crystal & theory & remark & work of separation W_sep [J/m^2] & work of adhesion (limited to the metal's work of cohesion) [J/m^2] & contact angle (CA) [degrees] \\
\hline
Pt(111) on Mg-ended KMgF3(001) (cubic perovskite structure) & r²SCAN+rVV10 & this method failed a lab check: a work of adhesion's change between two substrates & 0.58 & 0.58 & 137 \\